Simulation summary

SevenNet-0 (machine-learned potential) gives NbO<sub>6</sub>Pb<sub>2</sub>Sb [Amm2] a softest optical mode frequency at q = 0 (negative if unstable) of -54.44 cm^-1.
DFT-PBEsol predicts that Mg<sub>3</sub>O<sub>5</sub>Zn<sub>2</sub> [C2/m] (+1.6% (001) biaxial strain) has a calculated E<sub>gap</sub> of 2.3 eV.
DFT-PBEsol predicts that GaIn<sub>2</sub>Sb<sub>3</sub> [Imm2] (uniaxial [100] strain of +3.6%, laterally clamped) has a softest optical mode frequency at q = 0 (negative if unstable) of 41.51 cm^-1.
PBE+D3(BJ) gives IrSe<sub>2</sub> [P-3m1] (+2.4% (0001) biaxial strain) an a of 3.767 angstrom, a length of lattice vector c of 4.882 angstrom, a volumetric mass density of 9.694 g cm⁻³, a mean NN distance of 2.507 angstrom, a shortest bond length from Ir to its first coordination sphere of 2.507 angstrom and a longest center-to-vertex distance in the Ir coordination polyhedron of 2.507 angstrom.
rev-vdW-DF2 gives Br<sub>3</sub>Cl<sub>3</sub>CoCr [R3] (remark: doubtful) a directionally averaged hole effective mass (harmonic mean) of 3.255 m0.
DFT-PBEsol predicts that layered hexagonal AlN has a formation energy per atom of -1.4 eV/atom. When AlN (P63mc) is measured, the formation enthalpy is -75 kcal/mol (298 K).
DFT (LDA) predicts that CrGa<sub>2</sub>Mn [Fm-3m] has a density of states N(E) averaged over approximately E<sub>F</sub> ± 0.2 eV of 0.793 states/eV per atom, an average v<sub>F</sub> of 3.136 10⁵ m/s, a near-E<sub>F</sub> spin polarization of -47.52 % and a largest on-site spin moment of 2.048 μ_B.
DFT-PBE gives AlP<sub>3</sub>Sc<sub>2</sub> [Immm] a volume of 18 Å^3/atom.
DFT-PBEsol predicts that Cd3Zn3S5Se [Cm] (+1% biaxial strain in the (001) plane) has an a of 19.88 angstrom, a b of 4.009 angstrom, a length of lattice vector c of 6.844 angstrom, a volumetric mass density of 4.738 g cm⁻³, a mean NN distance of 2.389 angstrom and a shortest bond length from Se to its first coordination sphere of 2.453 angstrom.
hybrid DFT (HSE06) gives MoSTe [P-3m1] (-1.5% (0001) biaxial strain) a calculated E<sub>g</sub> (direct) of 1.797 eV.
DFT-PBE gives MgN<sub>2</sub>Sn [P3m1] (remark: without LO-TO splitting) an ω<sub>max</sub>(Γ) of 639 cm^-1.
HSE06@PBE predicts that a two-dimensional structure of In<sub>2</sub>SSe (remark: doubtful) has an E<sub>vac</sub> − E<sub>VBM</sub> of 6.7 eV.